Crystal, Symmetry, System, Method, Remark, Result
Sr2NiCuAs2, P-6m2, -, HISS, doubtful, density of states within about 0.4 eV of the Fermi energy 0.201 states/eV per atom
monoclinic Ba3Au3Ag2, P2_1/m, "Pd at the Ag position, 1-in-8 replacement", DFT-r2SCAN, -, density of states within about 0.4 eV of the Fermi energy 0.423 states/eV per atom
tetragonal Ta3MnRu2, P4/mmm, -, DFT-HSE06, -, density of states within about 0.4 eV of the Fermi energy 0.566 states/eV per atom
hexagonal PtAg15, P-6m2, "neutral Ag monovacancy (site 4 of 5), 32-atom supercell", DFT-HSE06, -, density of states within about 0.4 eV of the Fermi energy 0.250 states/eV per atom
CuFe2S3, Pnma, -, DFT-HSE06, -, density of states within about 0.4 eV of the Fermi energy 0.363 states/eV per atom
trigonal Au3CuSn4, P-3m1, "In at the Sn position (site 1 of 4), 1-in-24 replacement", DFT (LDA), -, density of states within about 0.4 eV of the Fermi energy 0.355 states/eV per atom
La3Pt4Ge2, C2/m, "neutral La vacancy (site 1 of 2), 27-atom cell", DFT-PBEsol, doubtful: the cell's symmetry or starting geometry may have kept it from a lower structure, density of states within about 0.4 eV of the Fermi energy 0.664 states/eV per atom
tetragonal RhCu2In, I-4m2, "neutral antisite In on the Rh sublattice, 32-atom supercell", DFT-HSE06, -, density of states within about 0.4 eV of the Fermi energy 0.283 states/eV per atom
A15 V3Pd, Pm-3n, "As substituting for Pd, 25% As", mBEEF, -, density of states within about 0.4 eV of the Fermi energy 0.972 states/eV per atom
orthorhombic ordered Nb0.75Ta0.25CoSi, Pmm2, -, DFT-PBEsol, -, density of states within about 0.4 eV of the Fermi energy 0.869 states/eV per atom; DOS spin polarization near E_F -6.52 %; largest atomic spin magnetic moment 0.489 Bohr magnetons
tetragonal CaMnRuSi2, I-4m2, -, DFT-HSE06, -, density of states within about 0.4 eV of the Fermi energy 0.328 states/eV per atom; DOS spin polarization near E_F -14.52 %; largest atomic spin magnetic moment 3.689 Bohr magnetons
triclinic Zr2TiMoC4, P-1, "P at the C position (next to 2 Mo, 1 Ti and 3 Zr), 1-in-16 replacement", DFT-r2SCAN, -, density of states within about 0.4 eV of the Fermi energy 0.286 states/eV per atom
A15 Cr3Ge, -, "Ga at the Ge position, 1-in-8 replacement", DFT-PBEsol, -, density of states within about 0.4 eV of the Fermi energy 0.735 states/eV per atom
La2NiCuSi4, C2, "Pb substituting for Si (site 4 of 4), 1 in 16", DFT-HSE06, -, density of states within about 0.4 eV of the Fermi energy 0.252 states/eV per atom
tetragonal YbBi2O4I, P4/mmm, "N at the O position, 1-in-16 replacement", DFT-HSE06, -, density of states within about 0.4 eV of the Fermi energy 0.376 states/eV per atom
rhombohedral Y8CTe3S3, R-3m, -, DFT-r2SCAN, -, density of states within about 0.4 eV of the Fermi energy 0.421 states/eV per atom
L12 PdCu3, Pm-3m, "Mo substituting for Pd, 1 in 8", HSEsol, -, density of states within about 0.4 eV of the Fermi energy 0.330 states/eV per atom
monoclinic Sr2NiGe2, C2/m, "neutral Sr monovacancy (8-fold site), 30-atom supercell", DFT (LDA), -, density of states within about 0.4 eV of the Fermi energy 0.662 states/eV per atom
cubic VRh7, Fm-3m, -, DFT-PBEsol, -, density of states within about 0.4 eV of the Fermi energy 1.071 states/eV per atom
monoclinic SrPt3P, C2/m, "K at the Sr position, 1-in-6 replacement", r2SCAN+rVV10+SOC, "doubtful: the cells may differ in a second way, such as a distortion that only some of them made, so their differences needn't come from the stated change", density of states within about 0.4 eV of the Fermi energy 0.342 states/eV per atom
tetragonal LaYBi, P4/nmm, -, DFT-PBEsol, -, density of states within about 0.4 eV of the Fermi energy 1.108 states/eV per atom; modulus of rigidity (Hill average) 29.51 GPa; Young's modulus (Voigt–Reuss–Hill average) 75.37 GPa; elastic tensor component C11 87.92 GPa; elastic tensor component C12 50.15 GPa; elastic tensor component C13 27.80 GPa
hexagonal MgRu6As4, P-6m2, "Pt at the Ru position (4-fold site), 1-in-18 replacement", DFT-PBEsol, -, density of states within about 0.4 eV of the Fermi energy 0.585 states/eV per atom
orthorhombic ZrTi2Ir2RhIn3, Amm2, -, DFT-r2SCAN, "doubtful: the average over energy may be far from the value at the Fermi level itself, and can even change the other way", density of states within about 0.4 eV of the Fermi energy 0.466 states/eV per atom
face-centered cubic Ir, -, "substitutional Cr atom, 1-in-27 replacement", OFR2, -, density of states within about 0.4 eV of the Fermi energy 0.874 states/eV per atom